r²SCAN on r²SCAN+rVV10 geometries run on bare Ru(0001) slab, surface Ru atom (bonded to 9 Ru, and to Cl and Al of the adsorbate; level with the adsorbate-free surface's top heavy atom) beside intact adsorbed AlMe2Cl, coverage 0.99 per nm² (remark: at best metastable, as a reacted form is lower) finished: Bader charge of Ru (ground state) = -0.11 e, Bader charge of Ru (with the core hole, counting its charge) = -0.35 e